DFT results

r2SCAN gives Sn substituting for Ga (site 2 of 6) in Ga6P5Sb (space group P3m1) (1 in 24) (remark: doubtful: the moment doesn't fit the electron count, so bands are partly filled on this k-mesh) a calculated energy separation between the highest filled and lowest empty states of 0.000 eV.
SG4 predicts that the point defect Hg_{Cd} in orthorhombic Bi2CdCa2 (space group No. 36) (substituted fraction x = 1/6) has a calculated energy separation between the highest filled and lowest empty states of 0.148 eV.
DD-r2SCANH predicts that W substituting for Ge (site 2 of 3) in CaGe2O5 (space group P-1) (1 in 12) has a calculated energy separation between the highest filled and lowest empty states of 3.043 eV, a total magnetization of the cell of 2 μ_B and a largest atomic spin magnetic moment of 1.063 μ_B.
HSE06 predicts that the point defect As_{Se} (site 3 of 3) in a sheet of ordered ZrS0.5Se1.5 (substituted fraction x = 1/18) has a calculated energy separation between the highest filled and lowest empty states of 0.000 eV.
HSE06 predicts that a neutral Cr-on-Te antisite (site 1 of 2) in CsCrTe2 (space group R3m) (28-atom cell) has a calculated energy separation between the highest filled and lowest empty states of 0.447 eV, a total magnetization of the cell of 29 μ_B and a largest atomic spin magnetic moment of 4.251 μ_B.
LDA gives the point defect P_{S} (site 1 of 3) in orthorhombic CdAg2GeS4 (space group No. 31) (substituted fraction x = 1/16) (remark: doubtful: the moment doesn't fit the electron count, so bands are partly filled on this k-mesh) a calculated energy separation between the highest filled and lowest empty states of 0.000 eV.
DSH gives the point defect Cl_{I} (3-fold site) in monoclinic TlCsI4 (space group No. 14) (substituted fraction x = 1/16) a calculated energy separation between the highest filled and lowest empty states of 3.081 eV.
HSE06 predicts that the point defect Co_{Hf} in monoclinic HfS3 (space group No. 11) (substituted fraction x = 1/8) has a calculated energy separation between the highest filled and lowest empty states of 0.396 eV, a total magnetization of the cell of 1 μ_B and a largest atomic spin magnetic moment of 2.150 μ_B.
HSE06 predicts that the point defect Ga_{Sb}^× (site 6 of 6) in monoclinic Al3Ga5As2Sb6 (space group No. 6) (32-site supercell) has a calculated energy separation between the highest filled and lowest empty states of 0.000 eV.
r2SCAN+rVV10 predicts that the point defect Sb_{As} (site 1 of 2) in trigonal Ga3NPAs (space group No. 156) (substituted fraction x = 1/8) has a calculated energy separation between the highest filled and lowest empty states of 0.000 eV.
LDA predicts that a neutral In vacancy (site 2 of 7) in In7NAs6 (space group R3m) (42-atom cell) (remark: doubtful: the moment doesn't fit the electron count, so bands are partly filled on this k-mesh) has a calculated energy separation between the highest filled and lowest empty states of 0.000 eV.
DD-r2SCANH predicts that a neutral I-on-Br antisite in Cs2SnBr4I2 (space group I4/mmm) (36-atom cell) has a calculated energy separation between the highest filled and lowest empty states of 2.633 eV.
r2SCAN gives the point defect O_{i}^× in trigonal RhSrNaF6 (space group No. 149) (27-site supercell) a calculated energy separation between the highest filled and lowest empty states of 0.125 eV.
PBEsol predicts that S substituting for O in Ba2Y2Ge2O (space group I4/mmm) (1 in 5) has a calculated energy separation between the highest filled and lowest empty states of 0.000 eV.
vdW-DF-cx gives the point defect V_{As}^× (site 1 of 4) in monoclinic Ga3PAs2 (space group No. 6) (24-site supercell) a calculated energy separation between the highest filled and lowest empty states of 0.000 eV.
HSE06+D3(BJ) predicts that the point defect O_{F} (site 4 of 6) in triclinic Bi2BaF12 (space group No. 2) (substituted fraction x = 1/24) has a calculated energy separation between the highest filled and lowest empty states of 3.478 eV, a total magnetization of the cell of 1 μ_B and a largest atomic spin magnetic moment of 0.948 μ_B.